Formula	System	Functional	Remark	BDE at 0 K [eV]
gas-phase dissociation Ru(allyl)I(CO) → RuI(CO) + allyl	-	PBE0-D3(BJ)//ωB97X-D3(BJ)	not checked against measurements; a ground state's spin is unsure	3.22
unimolecular decomposition of TiOF(g) to TiF(g) and O(g)	-	PBE0-D3(BJ)//ωB97X-D3(BJ)	not checked against measurements	6.55
unimolecular decomposition of ZnHF(g) to ZnH(g) and F(g)	-	r²SCAN-D4//ωB97X-D3(BJ)	not checked against measurements	5.44
unimolecular gas-phase decomposition of SiCl2(OH)2 to SiCl2(OH) + OH	-	ωB97M-V//ωB97X-D3(BJ)	not checked against measurements	5.69
the gas-phase dissociation FeH(CO)2 → Fe(CO)2 + H	-	CCSD(T)//ωB97X-D3(BJ)	not checked against measurements; a ground state's spin is unsure; spin-contaminated	2.22
the gas-phase dissociation InCl3(PH3) → InCl3 + PH3	-	PBE0-D3(BJ)//ωB97X-D3(BJ)	not checked against measurements	0.74
gas-phase dissociation Ni(acac)2 → Ni(acac) + acac	acac: acetylacetonato	ωB97M-V//ωB97X-D3(BJ)	not checked against measurements; a ground state's spin is unsure; spin-contaminated	3.74
unimolecular decomposition of MoSF3(g) to MoF3(g) and S(g)	-	CCSD(T)//ωB97X-D3(BJ)	not checked against measurements; some of this molecule's thresholds have a large triples correction	3.86
gas-phase dissociation LaCl3(NHMe2) → LaCl2(NHMe2) + Cl	-	r²SCAN-D4//ωB97X-D3(BJ)	not checked against measurements	5.58
unimolecular decomposition of GeH2(CO)(g) to GeH(CO)(g) and H(g)	-	r²SCAN-D4//ωB97X-D3(BJ)	not checked against measurements	2.60
the gas-phase dissociation NbF4 → NbF3 + F	-	CCSD(T)//ωB97X-D3(BJ)	not checked against measurements; a ground state's spin is unsure	5.71
unimolecular decomposition of WO2F(g) to WO2(g) and F(g)	-	CCSD(T)//ωB97X-D3(BJ)	not checked against measurements; some of this molecule's thresholds have a large triples correction	6.15